crystal & space group & system & theory & remark & result \\
\hline
gaseous MoCpH2 & - & name: (cyclopentadienyl)dihydridomolybdenum & ωB97M-V without VV10//ωB97X-D3(BJ) & - & electric dipole moment 3.85 D \\
amorphous-phase InGaZnO$_{4}$ & - & O atom (neighbours In at 2.08 Å (which has 5 O), In at 2.11 Å (5 O), In at 2.14 Å (6 O)), non-defective cell, melt-quench realization 4, spectrum broadened by 1 eV, photon energies calibrated using the experimental ZnO peak & r2SCAN with half a core hole & not checked against measurements; a learned potential made the glass & O K-edge absorption cross section at the 1st of 2 peaks 0.88 Mb; absolute height of the 2nd of 2 peaks in the oxygen K-edge absorption spectrum 0.95 Mb \\
amorphous SiO$_{2}$ surface with OH at an areal density of 4.1 nm⁻² & - & Cl atom (in ClH2OSi; bonded to Si; accepting an H bond from O) of the adsorbed product of the step O-SiHCl2* + H2O → O-SiHCl(OH)* + HCl (earlier: SiHCl3 binds at O-H and loses Cl as HCl), adsorption density 0.69 nm⁻² & HSE06 ΔSCF on r2SCAN+rVV10 geometries & its lab check passed, but had no case like this; one small patch, and a learned potential made the glass; the surface is metastable, as it has a lower form; the product may have lower forms & binding energy E$_{b}$ of the chlorine 2p3/2 level with respect to the vacuum level of the surface without adsorbates (calibrated to one measured line) 205.97 eV \\
oxygen vacancy near the a-SiO$_{2}$/a-InGaZnO$_{4}$ interface & - & 5.9 Å into the amorphous SiO2 from interface 2, total charge 0, reaction: Si-Si + HF → Si-F + H-Si & HISS + transition-state theory with a kT/h prefactor & one path at one site in one model; the reactants have a lower arrangement; not checked against measurements & base-10 logarithm of the zero-point-corrected forward rate in s⁻¹ at 125 °C -7.4; base-10 logarithm of the zero-point-corrected forward rate in s⁻¹ at 400 °C 1.1 \\
antiperovskite Sc$_{3}$SnC & - & cell and coordinates from the r²SCAN meta-GGA & HSE06 + Boltzmann transport with a constant mean free path & the same calculation in r2SCAN missed its lab check & ordinary Hall effect (OHE) coefficient at 295 K (weak field, negative for electrons) -3.78 ×10⁻¹⁰ m³/C \\
(0001) face of beta-Si$_{3}$N$_{4}$ carrying 6.0 NH$_{2}$ and 6.0 NH groups per square nanometer & - & etch step (*N)2(*NH)Si(OH) + HF(g) + H2O(g) → (*N)2SiF(OH)···*NH2 + H2O(g) (HF adding across the Si-N back bond (to *NH), with H2O as the proton's relay), periodic slab with a lateral area of 1.50 nm² & transition-state theory on HSE06-D3(BJ)//r2SCAN+rVV10 with a ωB97M-V cluster correction & r2SCAN+rVV10 missed its lab check on barriers; the products lie above the transition state & log10(k/s⁻¹) for barrier crossing from the adsorbed state at 25 °C -10.0; log10(k/s⁻¹) for barrier crossing from the adsorbed state at 250 °C -0.7; log10(k/s⁻¹) for barrier crossing from the adsorbed state at 600 °C 4.3 \\
zincblende CdS & - & substitutional C on the Cd site (C$_{Cd}$) & r2SCAN with HSE06 band edges & - & zero-phonon line for electron capture in charge state +2 1.07 eV; lattice reorganization energy λ (e⁻ capture, initial q = +2) 0.43 eV; average phonon energy ⟨ħω⟩ for electron trapping at a defect of charge +2 30 meV; classical electron capture barrier for charge state +2 0.23 eV; 300 K emission peak width (FWHM) for capture of a CBM electron by the +2 charge state 0.37 eV \\
a-Al$_{2}$O$_{3}$ slab with 7.2 surface OH per nm² & - & reaction Mo(cht)(CO)3 → Mo(cht)(CO)2* + CO (Mo(cht)(CO)3 = tricarbonyl(cycloheptatriene)molybdenum) at a full inhibitor layer of ethanol (bound by EtOH + OH* → C2H5O* + H2O; 5.4 per nm²), supercell area 1.11 nm², p$_{gas}$ = 10 Pa & transition-state theory on rev-vdW-DF2//r2SCAN+rVV10 & not checked against measurements; from a constrained structure, not a true saddle; one patch of a glass that a learned potential made; the slab has a lower form; with estimated vibrations & log10 of the rate constant from the adsorbed state in s⁻¹ at 250 °C -41.9 \\
Ru(0001), with a quarter layer of O in hcp hollows (2×2) & - & O atom (in OH; bonded to H, and to 2 Ru of the surface) of the adsorbed product of the step H2O → OH* + H* (H2O dissociates at a bond to H), coverage 0.99 per nm² & PBEsol ΔSCF on r2SCAN+rVV10 geometries & not checked against measurements; the product may have lower forms & O 1s CLS relative to O coordinated to 2 H in an isolated H$_{2}$O molecule, with the pre-adsorption surface work function added -3.62 eV \\
the gas-phase dissociative ionization e⁻ + InH2F → InHF⁺ + H + 2 e⁻ & - & - & CCSD(T)//ωB97X-D3(BJ) & not checked against measurements & 0 K thermochemical limit for the reaction 10.63 eV \\
amorphous In-Zn oxide (In:Zn = 5:1) & - & O atom (bonded to 4 In at 2.12 to 2.27 Å), defect-free, quenched sample 2 & HSE06 on r2SCAN geometries & such values missed their lab check; a learned potential made the glass & ¹⁷O QCC (C_Q) -2.32 MHz \\
amorphous In-Ga-Zn oxide (In:Ga:Zn = 1:3:2) & - & O atom (bonded to 1 In, 2 Ga and 1 Zn at 1.85 to 2.43 Å), defect-free, quenched sample 2 & HSE06 on r2SCAN geometries & such values missed their lab check; a learned potential made the glass & ¹⁷O QCC (C_Q) 3.23 MHz \\
a-HfO$_{2}$ slab with 6.7 surface OH per nm² & - & MoCl5 adsorbed, lateral cell area: 1.19 nm² & HSE06-D3(BJ)//r2SCAN+rVV10 & not checked against measurements; includes a rearrangement of the surface; one patch of a glass that a learned potential made & molecular ΔE$_{ads}$ (negative for binding) -3.10 eV \\
reaction Mo(CH2CHCH2)Cp(CO)2(g) + 3 CH3CH(CH3)OH(g) → Mo(s) + 3 CH3C(CH3)O(g) + 8/3 CH3CHCH2(g) + 2 CO(g) & - & - & CCSD(T) with measured sublimation enthalpies & - & reaction enthalpy at 298 K 1.46 eV \\
V grown pseudomorphically on Au(110) & - & - & rev-vdW-DF2 & the same calculation in r2SCAN+rVV10 missed its lab check on wetting; the program warned about an electronic state & E$_{b}$ per atom at 1 ML vs. free atoms (positive = bound) 4.61 eV \\
a 4-atom Ti cluster on a free monolayer of MoS2, with one top S in 16 missing & - & lowest form found, unreacted with the surface & rev-vdW-DF2 & the same calculation in r2SCAN+rVV10 missed its lab check; rests on an intact structure that is metastable against reacting with the surface; the flat form isn't level & energy per atom relative to the bulk metal 1.02 eV; cluster binding energy per atom with respect to atoms in vacuum (> 0 if bound) 4.37 eV \\
zincblende AlP & - & substitutional Cr on the Al site (Cr$_{Al}$) & r2SCAN with HSE06 band edges & such peaks were too low in GaN; this method missed its lab check on levels & peak emission energy E$_{em}$ for electron capture at charge +1 (if radiative) 1.16 eV \\
bare Rh(111) & - & reaction Si2H6 → SiH3* + SiH3* (dissociative adsorption), 0.99 nm² cell & r2SCAN+rVV10 & this method missed its lab check on barriers; no saddle was found; r2SCAN+rVV10's magnetism here may be an artefact & activation energy from the start of the reaction path 0.00 eV \\
TiN(111), with a full layer of O in the places of the next N, and H on one O in three & - & reaction O-H* + Ru(EtCp)(NC4H4) → O-Ru(NC4H4)* + EtCpH (Ru(EtCp)(NC4H4) = (ethylcyclopentadienyl)(pyrrolyl)ruthenium), 0.93 nm² cell & optB88-vdW//r2SCAN+rVV10 & r2SCAN+rVV10 missed its lab check on barriers; the path was followed in a higher electronic state & E$_{a}$ from the adsorbed state 2.33 eV; energy of the transition state with respect to the separated reactants 0.86 eV \\
monoclinic (P21/c) ZrO2 with Gd on 18.8% of the cation sites and compensating vacancies on 4.69% of the O sites & - & stress-free, one quasi-random Zr26Gd6O61 cell & HSE06 & not checked against measurements & ε$_{∞}$ (mean) 4.32 \\
NiAl & No. 221 & substitutional Mo on the Al site (Mo$_{Al}$) & RPBE on r2SCAN geometries & not checked against measurements & solution energy of Mo relative to bulk Mo and bulk Al 2.19 eV \\
barium-doped HfO$_{2}$ in the polar Pca2_1 phase, Ba on 3.12% of cation sites with compensating V_O on 1.56% of O sites & - & (111) layer, -2% biaxial strain, one quasi-random Hf$_{31}$BaO$_{63}$ structure, lowest polarization-inversion path found with no constraint on the path, 32 formula units & PBEsol & not checked against measurements & energy barrier to polarisation reversal, ΔE$_{b}$ 26.7 meV per formula unit \\
CaF$_{2}$ & No. 225 & Mg interstitial (Mg$_{i}$) & r2SCAN & this charge state isn't settled & d$_{NN}$(Mg–F) at q = -2 2.05 Å \\
Si(100)-(2×1):H with one H on each dimer atom & - & etch step Cl2(g) → Cl (on a further Si and a further Si) + Cl (on a further Si), with the surface's Si-Si parted (the first reaction of Cl2 near the Si-Si back bond of (*Si)SiCl3; once the site has reacted with 2 HCl), lateral cell area of 1.18 nm² & r2SCAN+rVV10 & this method missed its lab check on barriers; a lower path may exist; another bond may react more easily & intrinsic activation energy (relative to the adsorbed reactant) 0.39 eV; E$_{TS}$ − E$_{separated}$ reactants 0.15 eV; activation barrier in the reverse direction 0.81 eV; overall barrier (largest rise from any state to a later one) 0.39 eV \\
gaseous Si(OH)(OMe)2 & - & name: hydroxodimethoxosilicon & ωB97X-D3(BJ) & - & shortest center-to-ligand Si-O distance 1.639 Å; largest Si–O separation between centre and ligand 1.649 Å; smallest O–Si–O bond angle 108 degrees; maximum O–Si–O valence angle 109 degrees \\
L12 Al3Sc & Pm-3m & W on Sc's site & r2SCAN & not checked against measurements & principal value of the isotropic elastic dipole tensor, P (positive = expansive) -6.6 eV \\
w-CoO(0001) with a bridging OH density of 5.7 × 10¹⁴ cm⁻² (Co native oxide model) & - & inhibitor layer of pyridine (bound by pyridine → pyridine*), 1.40 nm² slab cell, inhibitor loading 0.7 molecules/nm² & transition-state theory on rev-vdW-DF2//r2SCAN+rVV10 & r2SCAN+rVV10 missed its lab check on layers' densities and losses; this layer may not form; this method nearly closes the oxide's gap & log10(k$_{des}$/s⁻¹) for molecular desorption at 150 °C 6.1; log10(k$_{des}$/s⁻¹) for molecular desorption at 250 °C 8.2; log10(k$_{des}$/s⁻¹) for molecular desorption at 350 °C 9.5; log10(k$_{des}$/s⁻¹) for molecular desorption at 450 °C 10.5 \\
C & No. 227 & glide on (111) with slip vector 1/2[1$\bar{1}$0], shuffle-set slip, 2×10²⁰ conduction electrons per cubic centimeter & HSE06 on r2SCAN geometries & not checked against measurements & unstable SFE with out-of-plane relaxation only 9860 mJ/m² \\
SiH$_{3}$SiH* dissociation into SiH$_{3}$* and SiH* on the Co/Si-terminated CoSi(100) surface & - & - & rev-vdW-DF2 & - & stretched Si–Si distance of the dissociating bond in the transition state 3.07 Å; ν‡ (magnitude of the imaginary frequency, fixed slab) 37 cm^-1; net Bader charge of the adsorbate at the transition state 0.24 e; ΔZPE‡ (forward) -0.02 eV \\
scandium-doped wurtzite AlN (8.33% of cation sites) & - & (0001) growth plane, -1% biaxial strain, disorder represented by a single quasi-random Al$_{44}$Sc$_{4}$N$_{48}$ supercell & PBEsol & not checked against measurements & unit-cell parameter a 3.119 Å; lattice constant c 5.030 Å \\
wurtzite AlN & - & substitutional As on the Al site (As$_{Al}$), charge -1, spin 1/2, about Cs symmetry, nucleus: Al with 4 N at 1.83 to 1.91 Å, 3.42 Å from the atom with the most spin, mean of 2 alike & PBEsol on HSE06 geometries & this charge is never the stable one; the isotropic part lacks core polarization & isotropic ²⁷Al HFCC -7.51 MHz; b(²⁷Al) = (A$_{∥}$ − A$_{iso}$)/2 0.49 MHz \\
polar dissociation of an isolated AlH$_{2}$(NH$_{3}$) molecule to AlH(NH$_{3}$)⁺ and H⁻ by electron impact & - & - & CCSD(T)//ωB97X-D3(BJ) & not checked against measurements & 0 K thermochemical limit for the reaction 8.37 eV \\